Computed values

BeHgSe4Si in I-4; r2SCAN; calculated smallest valence-to-conduction band gap at the same k-point 1.656 eV
NbPt in Pnma, in the unit cell of NbCo; PBEsol; Θ_D (elastic) 379.2 K
wurtzite-stannite Cu2Se4SiZn; LDA; enthalpy of formation -0.28 eV atom⁻¹
Mg2SSe5Zn4 in Cm; PET-MAD-S 1.6 (machine-learned potential); K_0 58 GPa
CaMgP4Pb2 in I-42m; MACE-MPA-0 (machine-learned potential); V/N 29.0 Å^3/atom
ordered Sn0.75Si0.25O2 in C222; HSE06; enthalpy of formation -1.80 eV atom⁻¹
AgAl2CuS4 in I-42m, P = 5 GPa; r2SCAN; harmonic mean of the directional hole effective masses 0.676 mₑ
Mo6Ta2W in C2/m, +2% [001] uniaxial strain; HISS; density of states N(E) averaged over approximately E_F ± 0.2 eV 0.358 states/eV per atom; E_strain 5.784 meV atom⁻¹; stress along the uniaxial loading direction (positive for tension) 6.010 GPa
AgCu in R-3m, -1.5% [0001] uniaxial strain; MACE-MPA-0 (machine-learned potential); V/N 15.2 Å^3/atom
FeIr3 in P63/mmc; HISS (remark: not the ground state); density of states N(E) averaged over approximately E_F ± 0.2 eV 0.492 states/eV per atom; spin polarization ratio near the Fermi energy 3.29 %; maximum local spin moment 3.668 μB
YAuOS in Cmme, -1% biaxial strain in the (001) plane; r2SCAN (remark: doubtful); harmonic mean of the directional hole effective masses 0.309 mₑ
Ir2MnTa in Pmmm, (001) plane strained biaxially by +1.5%; r2SCAN (remark: not the ground state); density of states N(E) averaged over approximately E_F ± 0.4 eV 0.602 states/eV per atom; spin polarization ratio near the Fermi energy 0.83 %; maximum local spin moment 3.187 μB
Bi2CdK2Rb2 in R-3m, (10-10) plane strained biaxially by +1%; r2SCAN; V/N 50.1 Å^3/atom
Ta2MoO8 in Cmm2, at 5 GPa; PBEsol; effective mass of electrons 0.62 mₑ
B4Fe2V in Immm; SevenNet-0 (machine-learned potential); V/N 7.9 Å^3/atom
Nb2Pt2Se5Te3 in Pm; r2SCAN+rVV10; density of states N(E) averaged over approximately E_F ± 0.4 eV 0.416 states/eV per atom
Ag2BaGeSSe3 in Cm, (010) plane strained biaxially by -0.75%; r2SCAN; calculated smallest valence-to-conduction band gap at the same k-point 0.977 eV
Zr3Nb3Ge2Si in P-62m; LDA; enthalpy of formation -0.52 eV atom⁻¹
Lu2S3 in R-3m, (0001) plane strained biaxially by -1%; r2SCAN+rVV10; effective mass of electrons 0.58 mₑ
AgGeInSe4 in I-4; PET-OMat-S (machine-learned potential); V/N 27.7 Å^3/atom
HfMoSe4 in Cm; HSE06+D3(BJ); enthalpy of formation -0.92 eV atom⁻¹
Ag5LaSe4 in C2/m; r2SCAN; V/N 24.6 Å^3/atom
Ta4Co3Ir3Al6 in C2; PET-OMat-S (machine-learned potential) (remark: without LO-TO splitting); top zone-centre optical mode 383 1/cm
InPd4Sc2Zn in R-3m; vdW-DF-cx (remark: doubtful: it includes the strain energy of another functional's geometry); enthalpy of formation -0.83 eV atom⁻¹